formula  case  functional  remark  net spin magnetic moment per cell [μ_B]  maximum atom-resolved spin moment [μ_B]
antifluorite Rb2O  neutral H interstitial, cell size N_atoms = 24  LDA  doubtful  0.111  0.002